{"formula": "CsNa2NbSe4", "sg": "I-42m", "xc": "r²SCAN+rVV10", "E_form [eV atom⁻¹]": -1.21}